DFT results

## Cl loss from adsorbed SiCl4 to give SiCl3* and Cl* on the Co/Si termination of CoSi(100) after preadsorption of 3.4 PF3/nm², A = 1.17 nm²
rev-vdW-DF2 results
remark: this method missed its lab check on clean surfaces' barriers; any barrier to entering the layer is left out; DFT didn't follow the whole path
transition-state energy referenced to the vapor-phase reactant: -0.22 eV

## bare wurtzite ZnO(10-10), ordered monolayer of the phosphonic acid C2H7O3P (R-PO(OH)2 → RPO3H* + H*, R = ethyl, H* on a surface anion), Γ = 2.98 molecules nm⁻², 1/cell
optB88-vdW on rev-vdW-DF2 geometries results
remark: not checked against measurements
energy change per molecule on reaction of the gas with the uncoated surface (negative if energy is released): -3.64 eV

## adsorbate-free Cu(111), C atom (in C11H10Co2O5; bonded to O and Co, and to Cu of the surface; C-O 1.17 Å, C-Co 1.84 Å, C-surface Cu 2.05 Å; one of 2 alike) of the adsorbed product of the step CCTBA → CO* + C11H10Co2O5* (CCTBA dissociates at its Co-C bond), adsorbed at an areal density of 1.14/nm²
r²SCAN ΔSCF on r²SCAN+rVV10 geometries results
remark: not checked against measurements; the product may have lower forms
core-level C 1s binding-energy shift (relative to C bonded to O and Co in gaseous CCTBA, a mean over 6 such atoms, after adding the adsorbate-free surface's work function): -2.33 eV
initial-state part of the C 1s shift (relative to C bonded to O and Co in gaseous CCTBA, a mean over 6 such atoms, after adding the adsorbate-free surface's work function): 0.47 eV
final-state (screening) part of the C 1s shift (relative to C bonded to O and Co in gaseous CCTBA, a mean over 6 such atoms, after adding the adsorbate-free surface's work function): -2.80 eV

## N substituting for O near the a-HfO2/a-In3GaZn2O8 interface, distance to interface 1 = 0.5 Å, in a-HfO2, nearest neighbors 2 × Hf, 1 × In, 1 × Zn
hybrid DFT (HSE06) results
remark: one site in one model; includes a wider rearrangement of the stack; not converged with the cell's size; this method missed its lab check
trap energy ET − EV for the +5/+4 transition, with respect to the a-In3GaZn2O8 valence band: 1.14 eV
trap depth below the conduction band of amorphous In3GaZn2O8, +5/+4 transition: 1.12 eV
trap energy ET − EV for the +5/+4 transition, with respect to the a-HfO2 valence band: 1.56 eV
trap depth below the conduction band of amorphous HfO2, +5/+4 transition: 3.99 eV
trap energy ET − EV for the +4/-1 transition, with respect to the a-In3GaZn2O8 valence band: 1.40 eV
trap depth below the conduction band of amorphous In3GaZn2O8, +4/-1 transition: 0.87 eV